compound  method  remark  solute segregation energy from the preferred site in bulk copper (negative for binding) [eV]
H in fcc Cu: grain-boundary diffusion, Σ9 (221)[1-10] symmetric tilt  DFT (PBEsol)  the same calculation in r2SCAN missed its lab check  -0.18